{"compound": "Sn2Ge5Si", "space_group": "Cm", "method": "HISS", "mean density of states in a window of roughly ±0.4 eV centred on EF [states/eV per atom]": 0.020}